formula & space group & theory & result \\
\hline
MgZn7Se8 & F-43m & r²SCAN & electron density of states mass 0.14 m_e; effective density of conduction states at 300 K 1.3e+18 per cm³; distance to the next conduction band 1.06 eV; hole mass 0.71 m_e; hole density of states mass 2.2 m_e; effective density of valence states at 300 K 7.9e+19 per cm³ \\
ZnVO(PO4) & C2/c & r2SCAN+U & electron density of states mass 3.8 m_e; effective density of conduction states at 300 K 1.8e+20 per cm³; distance to the next conduction band of its spin 1.16 eV; hole mass 3.5 m_e; hole density of states mass 12 m_e; effective density of valence states at 300 K 1.1e+21 per cm³ \\
CsBi3Se5 & Pnma & r2SCAN+rVV10 & electron density of states mass 0.75 m_e; effective density of conduction states at 300 K 1.6e+19 per cm³; distance to the next conduction band 0.00 eV; hole mass 2.1 m_e; hole density of states mass 4.4 m_e; effective density of valence states at 300 K 2.3e+20 per cm³ \\
Br8 In3 Mn1 Tl3 & R-3m, #166 & r2SCAN+U+rVV10 & electron density of states mass 0.29 m_e; effective density of conduction states at 300 K 3.9e+18 per cm³; distance to the next conduction band of its spin 0.38 eV; hole mass 0.65 m_e; hole density of states mass 1.1 m_e; effective density of valence states at 300 K 2.7e+19 per cm³ \\
C$_{6}$H$_{11}$Cl$_{2}$N$_{3}$O$_{10}$ & P-1, #2 & r2SCAN+rVV10 & electron density of states mass 13 m_e; effective density of conduction states at 300 K 1.2e+21 per cm³; distance to the next conduction band 0.03 eV; hole density of states mass 21 m_e; effective density of valence states at 300 K 2.4e+21 per cm³; distance to the next valence band 0.00 eV \\
Mo5 O17 Tl4 & P-1, #2 & r²SCAN & electron density of states mass 8.7 m_e; effective density of conduction states at 300 K 6.5e+20 per cm³; distance to the next conduction band 0.02 eV; hole mass 3.4 m_e; hole density of states mass 3.7 m_e; effective density of valence states at 300 K 1.8e+20 per cm³ \\
Ag5 Bi1 S4 & Immm, #71 & r²SCAN & electron density of states mass 1.1 m_e; effective density of conduction states at 300 K 3.1e+19 per cm³; distance to the next conduction band 0.68 eV; hole mass 0.35 m_e; hole density of states mass 1.6 m_e; effective density of valence states at 300 K 5.2e+19 per cm³ \\
Br4 Ce1 H2 Nd1 & P-6m2, #187 & r2SCAN+rVV10 & electron density of states mass 29 m_e; effective density of conduction states at 300 K 4e+21 per cm³; distance to the next conduction band of its spin 0.00 eV; hole density of states mass 18 m_e; effective density of valence states at 300 K 2e+21 per cm³; distance to the next valence band of its spin 0.00 eV \\
C24H30Cl4N4O2 & P-1 & r2SCAN+rVV10 & electron density of states mass 16 m_e; effective density of conduction states at 300 K 1.6e+21 per cm³; distance to the next conduction band 0.00 eV; hole mass 4.1 m_e; hole density of states mass 6.0 m_e; effective density of valence states at 300 K 3.7e+20 per cm³ \\
Cs4SnBr6 & R-3c & r2SCAN+rVV10 & electron density of states mass 1.3 m_e; effective density of conduction states at 300 K 3.6e+19 per cm³; distance to the next conduction band 0.17 eV; hole mass 6.3 m_e; hole density of states mass 7.7 m_e; effective density of valence states at 300 K 5.4e+20 per cm³ \\
F5 Ni1 Sb1 & P-1, #2 & r2SCAN+U & electron density of states mass 5.3 m_e; effective density of conduction states at 300 K 3.1e+20 per cm³; distance to the next conduction band of its spin 0.25 eV; hole mass 4.3 m_e; hole density of states mass 7.9 m_e; effective density of valence states at 300 K 5.6e+20 per cm³ \\
Ba2 O6 Pu1 Tc1 & Fm-3m, #225 & r²SCAN & electron density of states mass 23 m_e; effective density of conduction states at 300 K 2.8e+21 per cm³; distance to the next conduction band of its spin 0.38 eV; hole mass 7.3 m_e; hole density of states mass 15 m_e; effective density of valence states at 300 K 1.4e+21 per cm³ \\
Bi2 Cs1 K1 O4 & C2, #5 & r²SCAN & electron density of states mass 1.4 m_e; effective density of conduction states at 300 K 3.9e+19 per cm³; distance to the next conduction band 1.00 eV; hole mass 2.2 m_e; hole density of states mass 2.9 m_e; effective density of valence states at 300 K 1.2e+20 per cm³ \\
TlBaUS4 & I4mm & r2SCAN+rVV10 & electron density of states mass 13 m_e; effective density of conduction states at 300 K 1.2e+21 per cm³; distance to the next conduction band of its spin 0.00 eV; hole density of states mass 29 m_e; effective density of valence states at 300 K 4e+21 per cm³; distance to the next valence band of its spin 0.24 eV \\
Ac2Ta2O7Cl2 & C2/m & r²SCAN & electron density of states mass 4.1 m_e; effective density of conduction states at 300 K 2.1e+20 per cm³; distance to the next conduction band 0.50 eV; hole mass 3.1 m_e; hole density of states mass 8.3 m_e; effective density of valence states at 300 K 6e+20 per cm³ \\
alpha-NaFeO2-type SrHfN$_{2}$ & - & r²SCAN & electron density of states mass 0.77 m_e; effective density of conduction states at 300 K 1.7e+19 per cm³; distance to the next conduction band 4.58 eV; hole mass 0.53 m_e; hole density of states mass 0.94 m_e; effective density of valence states at 300 K 2.3e+19 per cm³ \\
Cs2Cd2SnTe4 & C2/m & r2SCAN+rVV10 & electron density of states mass 0.75 m_e; effective density of conduction states at 300 K 1.6e+19 per cm³; distance to the next conduction band 0.38 eV; hole mass 0.85 m_e; hole density of states mass 2.0 m_e; effective density of valence states at 300 K 7.3e+19 per cm³ \\
K2FeO3 & C2/c & r2SCAN+U & electron density of states mass 11 m_e; effective density of conduction states at 300 K 9e+20 per cm³; distance to the next conduction band of its spin 1.51 eV; hole mass 4.2 m_e; hole density of states mass 8.1 m_e; effective density of valence states at 300 K 5.8e+20 per cm³ \\
Na3 S6 V2 Zr1 & C2/m, #12 & r²SCAN & electron density of states mass 14 m_e; effective density of conduction states at 300 K 1.3e+21 per cm³; distance to the next conduction band of its spin 0.75 eV; hole mass 4.1 m_e; hole density of states mass 3.4 m_e; effective density of valence states at 300 K 1.5e+20 per cm³ \\
Bi1 Ca1 Cu1 Se3 & P2$_{1}$/m, #11 & r2SCAN+rVV10 & electron density of states mass 0.97 m_e; effective density of conduction states at 300 K 2.4e+19 per cm³; distance to the next conduction band 0.20 eV; hole mass 1.2 m_e; hole density of states mass 4.9 m_e; effective density of valence states at 300 K 2.7e+20 per cm³ \\
C12H13CdCl2N5 & P-1 & r2SCAN+rVV10 & electron density of states mass 6.7 m_e; effective density of conduction states at 300 K 4.3e+20 per cm³; distance to the next conduction band 0.11 eV; hole mass 15 m_e; hole density of states mass 7.7 m_e; effective density of valence states at 300 K 5.4e+20 per cm³ \\
I1 Te2 & Pnma, #62 & r2SCAN+rVV10 & electron density of states mass 0.36 m_e; effective density of conduction states at 300 K 5.4e+18 per cm³; distance to the next conduction band 0.03 eV; hole mass 0.53 m_e; hole density of states mass 0.89 m_e; effective density of valence states at 300 K 2.1e+19 per cm³ \\
C$_{16}$H$_{40}$As$_{2}$N$_{2}$Se$_{6}$ & P-1, #2 & r2SCAN+rVV10 & electron density of states mass 4.4 m_e; effective density of conduction states at 300 K 2.3e+20 per cm³; distance to the next conduction band 0.11 eV; hole mass 42 m_e; hole density of states mass 12 m_e; effective density of valence states at 300 K 1e+21 per cm³ \\
Er1 Te2 Tl1 & R-3m, #166 & r2SCAN+rVV10 & electron density of states mass 2.8 m_e; effective density of conduction states at 300 K 1.2e+20 per cm³; distance to the next conduction band 0.42 eV; hole mass 0.22 m_e; hole density of states mass 0.22 m_e; effective density of valence states at 300 K 2.6e+18 per cm³ \\
Bi3 K3 S8 Sn1 & R-3m, #166 & r2SCAN+rVV10 & electron density of states mass 0.53 m_e; effective density of conduction states at 300 K 9.8e+18 per cm³; distance to the next conduction band 0.49 eV; hole mass 2.0 m_e; hole density of states mass 8.4 m_e; effective density of valence states at 300 K 6.1e+20 per cm³ \\
I3 Y1 & R-3, #148 & r2SCAN+rVV10 & electron density of states mass 6.7 m_e; effective density of conduction states at 300 K 4.3e+20 per cm³; distance to the next conduction band 0.02 eV; hole mass 1.1 m_e; hole density of states mass 1.6 m_e; effective density of valence states at 300 K 5.2e+19 per cm³ \\
Li1 O5 Te1 V1 & P2$_{1}$2$_{1}$2$_{1}$, #19 & r²SCAN & electron density of states mass 18 m_e; effective density of conduction states at 300 K 2e+21 per cm³; distance to the next conduction band 0.00 eV; hole mass 3.9 m_e; hole density of states mass 3.5 m_e; effective density of valence states at 300 K 1.7e+20 per cm³ \\
C$_{4}$H$_{12}$Si & Pnma, #62 & r2SCAN+rVV10 & electron density of states mass 0.59 m_e; effective density of conduction states at 300 K 1.1e+19 per cm³; distance to the next conduction band 0.50 eV; hole mass 5.5 m_e; hole density of states mass 5.5 m_e; effective density of valence states at 300 K 3.2e+20 per cm³ \\
Ca5 P4 & Cmce, #64 & r²SCAN & electron density of states mass 6.0 m_e; effective density of conduction states at 300 K 3.7e+20 per cm³; distance to the next conduction band 0.00 eV; hole mass 0.76 m_e; hole density of states mass 1.0 m_e; effective density of valence states at 300 K 2.7e+19 per cm³ \\
C$_{13}$H$_{21}$Cl$_{2}$FN$_{2}$Pd & P-1, #2 & r2SCAN+rVV10 & electron density of states mass 7.5 m_e; effective density of conduction states at 300 K 5.2e+20 per cm³; distance to the next conduction band 0.01 eV; hole mass 8.0 m_e; hole density of states mass 7.3 m_e; effective density of valence states at 300 K 4.9e+20 per cm³ \\
Na3FeIn2O6 & C2/m & r2SCAN+U & electron density of states mass 0.91 m_e; effective density of conduction states at 300 K 2.2e+19 per cm³; distance to the next conduction band of its spin 0.17 eV; hole mass 4.8 m_e; hole density of states mass 11 m_e; effective density of valence states at 300 K 8.8e+20 per cm³ \\
Mg1 Rb2 Sn1 Te4 & I-42m, #121 & r2SCAN+rVV10 & electron density of states mass 0.42 m_e; effective density of conduction states at 300 K 6.9e+18 per cm³; distance to the next conduction band 2.12 eV; hole mass 0.88 m_e; hole density of states mass 2.7 m_e; effective density of valence states at 300 K 1.1e+20 per cm³ \\